DFT results

| crystal | case | functional | remark | ¹⁷O QCC (C_Q) [MHz] |
|---|---|---|---|---|
| underdense amorphous InGaZnO₄ of density 5.53 g/cm³ | O atom (bonded to 1 In, 1 Ga and 2 Zn at 1.80 to 2.29 Å), quenched structure 1, no defects | HSE06 on r2SCAN geometries | such values missed their lab check; a learned potential made the glass; the sign means little, as η is near 1 | 2.43 |